Calculated properties

| Compound | Case | Functional | Remark | Initial-state contribution to the mean oxygen 1s binding-energy shift from the same atoms in the absence of the defect [eV] |
|---|---|---|---|---|
| amorphous InGaZnO4 generated with a cooling rate of 3 K/ps | 12 non-hydroxyl O atoms (those within 4 Å of the defect) at interstitial H (charge -1; as a hydroxyl; nearest metals Zn at 2.5 Å, Ga at 2.7 Å, Ga at 2.8 Å, Zn at 2.8 Å and In at 2.9 Å) | DFT-r2SCAN | not checked against measurements; a learned potential made the glass; metals trap two of the electrons, and in HSE06 such forms are almost never as stable as charge +1; without the cell's charged background, about 0.2 eV higher per unit of positive charge | -0.05 |